First-principles data

## SiO2/Si(111) stack, O atom (bonded to 2 Si at 1.62 to 1.64 Å with an angle of 148°; 4.3 Å from the defect's centre; 1.0 Å into the amorphous SiO2 from the interface) at interstitial H (charge +1; 2.6 Å into the Si from the interface) in a stack
DFT-HSE06 results
remark: one small model of the interface
intrinsic-atomic-orbital (IAO) charge of O (ground state): -0.91 e